- Zr2Si [I4/mcm], Zn substituting for Si, 1 in 8: DFT (PBE) (remark: doubtful: it includes the strain energy of another functional's geometry) substitution energy 2.00 eV
- Li2NbBiO6 [R-3], Ti_Nb, 1 in 4: DFT (PBE) lattice constant a 5.255 Å, lattice constant c 14.45 Å, mean distance from the doped site to its 6 nearest neighbours 1.978 Å, change in volume per atom -0.492 %
- ZrTaC2 [R-3m], Hf_Ta, 1 in 7: DFT (PBE) (remark: doubtful: it includes the strain energy of another functional's geometry) substitution energy -0.70 eV
- Ag2CuNiAu4Sn4 [C2/m]: DFT (PBE) formation energy -0.09 eV/atom